DFT results

compound, symmetry, system, functional, result, lab value
iron monosilicide (101) surface, #62, -, r²SCAN, WF 4.87 eV, -
TlLuF6, R-3, (11-23) surface, r²SCAN, E_surf 0.50 J m-2, -
ZnIr2S4, #62, -, HSE06, calculated min. direct gap 1.30 eV; calculated band-gap energy (incl. SOC) 1.20 eV, -
Sb2Te2S, R-3m, -, HSE06+D3, atomic volume 27.6 Å³/atom, -
La5Ge3, #193, compare: mixture, RPBE, RPBE equilibrium volume 31.58 Å³/atom; formation energy computed using the RPBE functional -0.697 eV/atom; largest atomic magnetic moment calculated with the RPBE functional 0.05 μB, -
ScTi4C5, #87, -, r²SCAN, formation energy per atom -0.83 eV/atom, -
Sr2BiO4 (101) surface, #55, -, r2SCAN+rVV10, E_surf 0.86 J m-2, -
RuIr8, #139, -, r²SCAN, formation energy per atom -0.03 eV/atom, -
Pt2NiGa, #69, -, r²SCAN, atomic volume 13.7 Å³/atom, -
orthorhombic Y2W3O12, Pbcn, -, r²SCAN, formation energy per atom -2.85 eV/atom, formation enthalpy -4740 kJ/mol
Sr3Hf2Ta2N8, C2/m, (001) surface, r²SCAN, E_surf 1.17 J m-2, -
Ba3ZnO4, #123, -, r²SCAN, magnetization M 0.00 Bohr magnetons per atom, -